Simulation summary

(001) tetragonal GaMnGe surface (space group No. 139), thickness t = 11.5 Å / DFT (PBEsol) / mean nearest-neighbor separation: 2.548 Å / film thickness measured between the outermost atomic centers: 9.591 Å / min. internuclear distance: 2.489 Å
HfZr2Ti2N5 (space group I4mm), (110) surface, 8.9 Å film / N12 / density of states within about 0.2 eV of the Fermi energy: 0.438 states/eV per atom
CdSbO2Cl (space group P21/m), (010) surface, 6.0 Å film / vdW-DF3-opt1 (remark: doubtful: it includes the strain energy of another functional's geometry) / surface energy per unit area: 0.65 J/m2
Sb6Se2Te7 (space group Cm), sheet, 2 layers / r2SCAN+D3(BJ) (remark: doubtful) / ionization potential: 4.81 eV
orthorhombic B4P3Sb (space group No. 38) / HSE06 hybrid DFT / theoretical largest gap near EF: 1.064 eV / theoretical ε(lowest unoccupied) − ε(highest occupied): 1.064 eV
KSnH (space group P21/m), (010) surface, 6.9 Å film / r2SCAN+SOC / ionization potential: 2.88 eV
YCu2Si2 (space group I4/mmm), (100) surface, 7.9 Å film / DFT-LDA / theoretical energy gap: 0.00 eV
CdSiP2 (space group I-42d), Ni substituting for Cd, 1 in 10 / r2SCAN meta-GGA / unit-cell parameter a: 5.660 Å / cell length c: 10.37 Å / average nearest-neighbor distance at the 4-coordinate dopant site: 2.269 Å / relative change in volume per atom: -2.276 %
monoclinic Ga2In2Bi2Se9 (space group No. 12) / HSE06+D3 / V/N: 25.7 Å³/atom
VSe2H (space group R3m), sheet, 1 layer / r2SCAN meta-GGA / theoretical energy gap: 1.76 eV
tetragonal RhIrW2 (space group No. 123) / DFT (PBEsol) / elastic constant C13: 226.2 GPa / elastic constant C33: 576.2 GPa / elastic constant C44: 227.7 GPa / ν (Hill average): 0.267 / isotropic aggregate VP: 5.609 km s⁻¹ / vt (polycrystal): 3.161 km s⁻¹
(110) tetragonal In2Rh3Mg surface (space group No. 123), thickness t = 9.0 Å / HSE06 hybrid DFT / WF: 4.35 eV
(110) tetragonal ZnIr2Cr surface (space group No. 123), thickness t = 5.8 Å / MS-B86bl / net spin moment: 0.55 μB/atom
cubic Zn4RhSc (space group No. 216), neutral B in an interstitial position (B_i), 24-site supercell, all Δμ = 0 relative to the elemental phases / r2SCAN+SOC / formation energy: 2.84 eV
CaRuP (space group P4/nmm), (101) surface, 10.4 Å film / r2SCAN meta-GGA / density of states within about 0.2 eV of the Fermi energy: 0.668 states/eV per atom
(110) orthorhombic YSO surface (space group No. 64), thickness t = 5.1 Å / HSE06 hybrid DFT / theoretical minimum direct band gap: 3.356 eV